{"compound": "Pt7Sn8TcS8", "space_group": "P1", "method": "r²SCAN", "density [g/cm³]": 9.41, "energy above competing phases [meV/atom]": 70, "cohesive energy [eV/atom]": 4.57}
{"compound": "ordered CdSn₀.₅Si₀.₅P₂", "space_group": "I4̄, #82", "system": "start: r²SCAN", "method": "GW (G0W0@r²SCAN)", "calculated band gap [eV]": 1.98}
{"compound": "Dy₂O₂(CN₂)", "space_group": "P3̄m1, #164", "method": "r²SCAN+rVV10", "remark": "4f moments left out", "magnetic moment [μB per atom]": 0.00}
{"compound": "Bi₄Si₅O₁₄(AsO₄)", "space_group": "Pm, #6", "method": "HSE06", "remark": "the magnetic order is undecided", "magnetic moment [μB per atom]": 0.04}
{"compound": "Fe₂Rh₅Si", "space_group": "Pbam, #55", "method": "r²SCAN", "bulk modulus [GPa]": 236}
{"compound": "GaV₃O₉", "space_group": "P2₁/m, #11", "method": "HSE06 with spin-orbit coupling where it matters, over all directions", "electron effective mass [electron masses]": 1.20}
{"compound": "Cu2Ga2Te3Se", "space_group": "C2", "system": "(20-1) surface", "method": "r²SCAN+rVV10", "surface energy [J/m²]": 0.57}
{"compound": "(010) V₂SiO₅ surface", "space_group": "P1̄, #2", "method": "r²SCAN", "ionization energy [eV]": 4.84}
{"compound": "Ag₈In₈PTe₇Se₈", "space_group": "C2, #5", "method": "HSEsol", "formation energy [eV per atom]": -0.39}
{"compound": "Pr₂AlTe", "space_group": "Cmcm, #63", "method": "r²SCAN", "density [g/cm³]": 5.85, "energy above competing phases [meV/atom]": 12, "states at Fermi level [per eV per atom]": 0.56}
{"compound": "Li2VO3", "space_group": "C2/m", "system": "element: O", "method": "r²SCAN", "energy of a vacancy of O in a face [eV]": 4.41}
{"compound": "Pt2Ge5", "space_group": "C2/c", "method": "LDA", "formation energy [eV per atom]": -0.28}